First-principles data

Al₂In₂N₃P in Cm, +0.5% axial strain in the [001] direction | PBEsol | V/N 15.1 A^3/atom
C₆Ta₅Zr in P3̄m1 | r²SCAN-L (remark: doubtful: it includes the strain energy of another functional's geometry) | formation energy from the elements -0.75 eV atom⁻¹
Br₇Ca₂Cl in P1 | r2SCAN | ε∞ (isotropic average) 4.479 | long-wavelength refractive index n∞ averaged over polarisation directions 2.116
Fe₂MnNi₃ in P4/mmm | PBEsol | ρ 8.411 g/cm3 | mean nearest-neighbor separation 2.445 Å | length of lattice vector a 2.953 Å | unit-cell parameter c 7.758 Å | average Ni-site bond length (first coordination sphere) 2.585 Å
La₂Mg in Cmcm, biaxial ε∥ = -0.5%, (001) plane | MS1 | density of states within about 0.2 eV of the Fermi energy 1.101 states/eV per atom
Ag₂S₂Se₂SiZn in C2 | MS-PBEl | formation energy from the elements -0.38 eV atom⁻¹
Au₃O₄P in P3̄m1 | r²SCAN+D3(BJ) | minimum optical phonon frequency ω_min at the Γ point (imaginary modes negative) -109.3 cm⁻¹
CuTiP2 in P4/nmm, on the lattice of CuZrP2 | r2SCAN | mean nearest-neighbor separation 2.520 Å | average distance from the Ti site to its 8 nearest neighbors 2.691 Å
PtTi₃ in Pm3̄n, at 4.5 gigapascals | MEAM (force field) (remark: without LO-TO splitting) | highest-frequency Γ mode without LO–TO splitting 385 cm⁻¹
GeO₈Si₂Sn in Cmm2 | r2SCAN | minimum optical phonon frequency ω_min at the Γ point (imaginary modes negative) 177.6 cm⁻¹ | direction-averaged lattice contribution to the thermal conductivity at 300 K 19.57 W/(m·K) | orientation-averaged phonon thermal conductivity at 300 K for isotopically pure material 20.18 W/(m·K)
AISe (AgInSe₂) in R3̄m, +0.75% axial strain in the [11̄00] direction | PET-OMAD-S (machine-learned potential) | minimum optical phonon frequency ω_min at the Γ point (imaginary modes negative) 61.37 cm⁻¹
Be₃HgS₃Se in R3m, -1% axial strain in the [112̄0] direction | PBEsol (remark: doubtful) | static dielectric constant ε0 10.7
HgPtS₂ in P3m1 | MACE-MPA-0 (machine-learned potential) (remark: doubtful: it relaxed to a cell whose proportions differ from the given one's by over 8%) | V/N 25.3 A^3/atom
BaC₄Sr in P1̄ | r2SCAN | maximum zone-centre vibrational frequency of the computational cell 1913 cm⁻¹ | ΔE_mix vs. C2/c BaC₂ and C2/c SrC₂ 1.075 meV/atom
Se₂TlY in P6₃/mmc, biaxial ε∥ = +1%, (0001) plane | HSE06 | calculated electronic band gap 1.81 eV
B2NP in Pmn21, at 12 GPa | HSE06 | calculated electronic band gap 1.03 eV
germanium(IV) oxide (GeO₂) in Ima2, [100] axis strained by +2%, remaining dimensions unchanged | r2SCAN (remark: doubtful: two programs disagree under PBEsol) | mean nearest-neighbor separation 1.741 Å | shortest Ge–X distance (X in the first shell) 1.733 Å | longest Ge–neighbour distance in the first coordination sphere 1.755 Å
O₈P₂SrTa in C2/m, biaxial ε∥ = +1%, (001) plane | PBEsol | density of states within about 0.4 eV of the Fermi energy 0.414 states/eV per atom | strain energy per atom 0.719 meV/atom | average of the two in-plane principal stresses (tension taken as positive) 0.859 GPa
Mo₅Sc in C2/m, biaxial ε∥ = -0.75%, (001) plane | WC | V/N 15.9 A^3/atom
AuGaSe₂ in P4₂/m | LDA (remark: doubtful: it relaxed to a cell whose proportions differ from the given one's by over 8%) | formation energy from the elements -0.26 eV atom⁻¹
SnGe6C in P3m1, +2.25% uniaxial strain along [0001], other dimensions held | r2SCAN | minimum optical phonon frequency ω_min at the Γ point (imaginary modes negative) 46.61 cm⁻¹
Al₃N₄Sc in Amm2 | QSGW | calculated minimum direct band gap 5.338 eV
InPd₂Zn in Fm3̄m | PET-OMat-S (machine-learned potential) (remark: without LO-TO splitting) | highest-frequency Γ mode without LO–TO splitting 162 cm⁻¹
Ba3NF3 in Pm-3m | PBEsol | B0 54 GPa
Mg₄SSe₂Te in P4̄m2, -0.8% axial strain in the [110] direction | r2SCAN | static dielectric constant ε0 6.9
AgGeP in R3m | SOGGA | V/N 21.3 A^3/atom
Al4TeSeS2 in R3m, at 2 GPa | vdW-DF3-opt2 | calculated electronic band gap 0.36 eV
C₄SiTaZr₂ in P3m1 | AM05 | density of states within about 0.2 eV of the Fermi energy 0.397 states/eV per atom
Ba₂O₉SrTi₃ in P3m1 | MACE-MPA-0 (machine-learned potential) (remark: without LO-TO splitting) | highest-frequency Γ mode without LO–TO splitting 782 cm⁻¹
hafnium zirconate (HfZrO₄) in I4₁/a | PBEsol | direction-averaged lattice contribution to the thermal conductivity at 300 K 3.788 W/(m·K) | κL perpendicular to c at 300 K 4.055 W/(m·K) | phonon thermal conductivity along the c-axis at 300 K 3.255 W/(m·K) | orientation-averaged phonon thermal conductivity at 300 K for isotopically pure material 3.793 W/(m·K)
Cl₃Cs₂F₂Zn in Amm2 | PBEsol | density of states within about 0.4 eV of the Fermi energy 1.039 states/eV per atom | maximum zone-centre vibrational frequency of the computational cell 395.9 cm⁻¹
MgZn3O4 in P-4m2, +3% biaxial strain in the (001) plane | r2SCAN | V/N 11.9 A^3/atom